PBEsol+DMFT predicts that ZnAuPtTi (space group I-4m2) has a largest screened d-shell local moment in the paramagnetic phase of 0.221 Bohr magnetons, a largest unscreened (instantaneous) d-shell local moment of 1.622 Bohr magnetons and a mass enhancement factor of 1.164.
PBEsol+DMFT gives Ir3V (space group Pmmn) a largest screened d-shell local moment in the paramagnetic phase of 0.112 Bohr magnetons, a largest unscreened (instantaneous) d-shell local moment of 1.823 Bohr magnetons and a mass enhancement factor of 1.060.
PBEsol+DMFT gives NbHf2Te2 (space group I4/mmm) a largest screened d-shell local moment in the paramagnetic phase of 0.100 Bohr magnetons, a largest unscreened (instantaneous) d-shell local moment of 1.730 Bohr magnetons and a mass enhancement factor of 1.060.
PBEsol+DMFT predicts that L12 Ni3Au has a largest screened d-shell local moment in the paramagnetic phase of 0.398 Bohr magnetons, a largest unscreened (instantaneous) d-shell local moment of 1.027 Bohr magnetons and a mass enhancement factor of 2.704.
PBEsol+DMFT gives VMoC2 (space group P6_3/mmc) a largest screened d-shell local moment in the paramagnetic phase of 0.383 Bohr magnetons, a largest unscreened (instantaneous) d-shell local moment of 1.764 Bohr magnetons and a mass enhancement factor of 1.359.
PBEsol+DMFT gives CuCrTe4 (space group P2/m) (ε_biax = +3% in the (100) plane, all other strains zero) a largest screened d-shell local moment in the paramagnetic phase of 3.492 Bohr magnetons and a largest unscreened (instantaneous) d-shell local moment of 3.692 Bohr magnetons.
PBEsol+DMFT gives Co2LuLaSi2 (space group Imma) a largest screened d-shell local moment in the paramagnetic phase of 0.150 Bohr magnetons, a largest unscreened (instantaneous) d-shell local moment of 1.386 Bohr magnetons and a mass enhancement factor of 1.183.
PBEsol+DMFT predicts that ZnCoMn2 (space group P4mm) has a largest screened d-shell local moment in the paramagnetic phase of 3.511 Bohr magnetons and a largest unscreened (instantaneous) d-shell local moment of 3.654 Bohr magnetons.
PBEsol+DMFT gives SnTi3 (space group Pm-3m) a largest screened d-shell local moment in the paramagnetic phase of 0.375 Bohr magnetons, a largest unscreened (instantaneous) d-shell local moment of 1.700 Bohr magnetons and a mass enhancement factor of 1.348.
PBEsol+DMFT predicts that CuSeO3 (space group P-1) (external pressure of 4 GPa) (remark: not the ground state) has a largest screened d-shell local moment in the paramagnetic phase of 0.884 Bohr magnetons and a largest unscreened (instantaneous) d-shell local moment of 0.953 Bohr magnetons.
PBEsol+DMFT predicts that In2Cu2Pd2TiZr (space group P-4m2) has a largest screened d-shell local moment in the paramagnetic phase of 0.149 Bohr magnetons, a largest unscreened (instantaneous) d-shell local moment of 1.648 Bohr magnetons and a mass enhancement factor of 1.099.
PBEsol+DMFT gives Cr3TiN4 (space group Pm-3m) (remark: not the ground state) a largest screened d-shell local moment in the paramagnetic phase of 2.709 Bohr magnetons and a largest unscreened (instantaneous) d-shell local moment of 2.986 Bohr magnetons.
PBEsol+DMFT predicts that Mo2W5Nb (space group I4/mmm) has a largest screened d-shell local moment in the paramagnetic phase of 0.066 Bohr magnetons, a largest unscreened (instantaneous) d-shell local moment of 1.719 Bohr magnetons and a mass enhancement factor of 1.030.
PBEsol+DMFT gives Li3VSe2Te2 (space group Cmm2) a largest screened d-shell local moment in the paramagnetic phase of 0.000 Bohr magnetons and a largest unscreened (instantaneous) d-shell local moment of 1.745 Bohr magnetons.
PBEsol+DMFT gives SnNiLuLi (space group F-43m) (biaxial ε∥ = -1%, (001) plane) a largest screened d-shell local moment in the paramagnetic phase of 0.000 Bohr magnetons and a largest unscreened (instantaneous) d-shell local moment of 0.982 Bohr magnetons.
PBEsol+DMFT gives BiNi3 (space group Fmmm) a largest screened d-shell local moment in the paramagnetic phase of 0.118 Bohr magnetons, a largest unscreened (instantaneous) d-shell local moment of 0.963 Bohr magnetons and a mass enhancement factor of 1.560.
PBEsol+DMFT gives NiHf6Ge2 (space group P-62m) a largest screened d-shell local moment in the paramagnetic phase of 0.031 Bohr magnetons, a largest unscreened (instantaneous) d-shell local moment of 1.073 Bohr magnetons and a mass enhancement factor of 1.016.
PBEsol+DMFT predicts that Rh3Ca2As (space group R-3m) (biaxial ε∥ = -1%, (0001) plane) has a largest screened d-shell local moment in the paramagnetic phase of 0.054 Bohr magnetons, a largest unscreened (instantaneous) d-shell local moment of 1.091 Bohr magnetons and a mass enhancement factor of 1.119.
PBEsol+DMFT predicts that Be2GeTiP4 (space group I-4) has a largest screened d-shell local moment in the paramagnetic phase of 0.033 Bohr magnetons and a largest unscreened (instantaneous) d-shell local moment of 1.464 Bohr magnetons.
PBEsol+DMFT predicts that ZnAl5V2 (space group Cmmm) has a largest screened d-shell local moment in the paramagnetic phase of 0.389 Bohr magnetons, a largest unscreened (instantaneous) d-shell local moment of 1.932 Bohr magnetons and a mass enhancement factor of 1.379.
PBEsol+DMFT predicts that Au5Mn (space group P-62m) (external pressure of 6 GPa) has a largest screened d-shell local moment in the paramagnetic phase of 3.880 Bohr magnetons and a largest unscreened (instantaneous) d-shell local moment of 3.962 Bohr magnetons.
PBEsol+DMFT gives Ru2YP2 (space group I4/mmm) ([100]–[001] shear strain: +2.25%) a largest screened d-shell local moment in the paramagnetic phase of 0.042 Bohr magnetons, a largest unscreened (instantaneous) d-shell local moment of 1.441 Bohr magnetons and a mass enhancement factor of 1.072.
PBEsol+DMFT predicts that MnMgP (space group P4/nmm) has a largest screened d-shell local moment in the paramagnetic phase of 2.393 Bohr magnetons and a largest unscreened (instantaneous) d-shell local moment of 2.854 Bohr magnetons.
PBEsol+DMFT gives ZrMo2N (space group Cmmm) a largest screened d-shell local moment in the paramagnetic phase of 0.120 Bohr magnetons, a largest unscreened (instantaneous) d-shell local moment of 1.765 Bohr magnetons and a mass enhancement factor of 1.100.